Computed values

When TiPt3S8 [P-3m1] is calculated with HSE06+D3(BJ), the calculated widest band gap in the vicinity of the Fermi level is 0.239 eV and the calculated highest occupied to lowest unoccupied eigenvalue gap is 0.239 eV.
We ran PBEsol on the (11-20) surface of IrCo [P-6m2] (5.3 Å film) and found that its net magnetic moment μ is 1.10 μB per atom.
When the (010) surface of strontium sulfide (SrS2) [No. 15] (9.0-Å-thick slab) is calculated with optB88-vdW, the electron affinity (EA) is 2.94 eV.
We ran PBEsol+DMFT on the Ir-Co compound Ir8Co [No. 139] and found that its largest long-lived d-shell local moment in the paramagnetic state is 0.299 Bohr magnetons, its largest unscreened (instantaneous) d-shell local moment is 1.538 Bohr magnetons and its mass enhancement m*/m is 1.095.
We ran r2SCAN on Cd2Zn3S2Se3 [R3m] and found that its formation energy from the elements is -0.82 eV per atom.
We ran SCAN+rVV10 on a Mg-for-Al substitution (Mg_{Al}) in AlSBr [No. 12] (1 of 12 replaced) and found that its total magnetization of the cell is 1.001 Bohr magnetons and its largest local magnetic moment (spin contribution) is 0.436 Bohr magnetons.
When a freestanding sheet of Bi5SbS4Te5 [No. 8] (thickness of 2 layers) is calculated with rVV10, the electron affinity (EA) is 5.01 eV.
We ran PBEsol on Ni2AuZn [I-4m2] and found that its volume per atom is 12.6 A^3/atom.
When a neutral Nb-on-Mn antisite (site 1 of 4) in Nb3Mn8Ir [P3m1] (36-atom cell, from the pure elements) is calculated with MACE-MPA-0 (machine-learned potential), the energy of formation is 0.92 eV.
We ran TPSS on Ru substituting for Pt in PtIn2 [Fm-3m] (1 in 8) and found that its N(E) within ~0.4 eV of EF is 0.423 states/eV per atom.
We ran PBEsol+D3(BJ) on CaAgAuGeS2Se2 [No. 5] and found that its me* is 0.30 m₀.
We ran PET-OMAD-S (machine-learned potential) on a neutral Cu vacancy in Pd5CuSn2 [Pbam] (32-atom cell, from the pure elements) and found that its energy of formation is 0.74 eV.
When Bi substituting for Zr in HfZr2NbN4 [P4/mmm] (1 in 8) is calculated with r2SCAN, the N(E) within ~0.4 eV of EF is 0.338 states/eV per atom.
When a neutral Te vacancy (V_{Te}) (site 2 of 7) in cadmium mercury zinc telluride (CdHg3Zn3Te7) [No. 160] (42-atom cell, chemical potentials of the pure elements) is calculated with HSE06 (remark: doubtful: it includes the strain energy of another functional's geometry), the energy of formation is 2.08 eV.
We ran PBEsol on a Ca-for-Sn substitution (Ca_{Sn}) in ilmenite CdSnO3 (1 of 8 replaced) and found that its substitution energy is 1.49 eV.
When calcium lanthanum nitride (Ca5LaN4) [No. 12] is calculated with HSE06 (remark: doubtful: it includes the strain energy of another functional's geometry), the formation energy from the elements is -0.79 eV per atom.
We ran N12-SX on neutral Si on the Ge site (Si_{Ge}) in GeSiO4 [No. 109] (48-atom supercell) and found that its calculated widest band gap in the vicinity of the Fermi level is 5.718 eV and its calculated highest occupied to lowest unoccupied eigenvalue gap is 5.718 eV.
We ran PBEsol on the (001) surface of Ti-V-Rh compound Ti5VRh6 [No. 71] (18.1-Å-thick slab) and found that its calculated Eg is 0.00 eV.
When Hf4NbC2N3 [Cm] is calculated with r2SCAN+SOC, the N(E) within ~0.4 eV of EF is 0.268 states/eV per atom.
We ran r2SCAN+D3(BJ)-ATM+SOC on the (001) surface of Sc4TiSb5 [I4/mmm] (14.4 Å film) and found that its N(E) within ~0.2 eV of EF is 0.333 states/eV per atom.
We ran HSEsol on the (101) surface of Y-Pd-In compound Y5PdIn4 [No. 123] (10.3-Å-thick slab) and found that its E_vac − EF is 3.56 eV.
When the (110) zinc-blende BePo surface [No. 216] (8.2-Å-thick slab) is calculated with HISS+SOC, the IP is 4.86 eV.
When a neutral Li interstitial (Li_{i}) in Ge5Si5C2 [No. 1] (48-atom cell, chemical potentials of the pure elements) is calculated with r2SCAN (remark: doubtful: a reported test of magnetic order or of stability may not show what is said of it), the energy of formation is -0.74 eV.
We ran r2SCAN on In substituting for Zn (next to 4 Ta and 8 Zn) in TaCuZn2 [P4mm] (1 in 16) and found that its substitution energy is 0.46 eV.
When the Ba-Sr-Pd compound BaSr3Pd [No. 107] is calculated with PBEsol, the volume per atom is 44.8 A^3/atom.
We ran HSE06 on Fr2MoOCl5 [No. 107] and found that its a-axis lattice constant is 7.495 Å, its unit-cell parameter c is 10.66 Å, its ρ is 4.079 g/cm^3, its average nearest-neighbor distance is 2.556 Å and its minimum nearest-neighbour distance is 1.661 Å.
When Rb2Sr4Bi2O9F [No. 47] (intermediate pair) is calculated with HSE06 (remark: doubtful: the cell's symmetry or starting geometry may have kept it from a lower structure), the calculated highest occupied to lowest unoccupied eigenvalue gap is 0.000 eV.
When a neutral Co vacancy (next to 3 Al and 9 Co) in Co5Al [P-62m] (36-atom cell) is calculated with r2SCAN, the N(E) within ~0.4 eV of EF is 0.827 states/eV per atom, the spin polarization near EF is -61.57 % and the largest local magnetic moment (spin contribution) is 1.859 Bohr magnetons.
When the (110) surface of Co-Pt-Ni compound CoPt5Ni4 [No. 123] (3.8-Å-thick slab) is calculated with PBEsol, the E_vac − EF is 5.50 eV.
We ran WC on a neutral Sc vacancy (V_{Sc}) in Sc2SbBi [No. 166] (28-atom supercell) and found that its N(E) within ~0.4 eV of EF is 0.339 states/eV per atom.
When the (010) surface of tungsten ruthenium oxide (WRuO4) [No. 65] (10.3-Å-thick slab) is calculated with r2SCAN, the surface energy σ is 1.13 J m⁻².
When a neutral O vacancy (V_{O}) (site 1 of 2) in lithium iron titanium oxide (LiFeTi2O6) [No. 146] (40-atom supercell) is calculated with DD-r2SCANH (remark: not the ground state; doubtful), the calculated widest band gap in the vicinity of the Fermi level is 1.320 eV.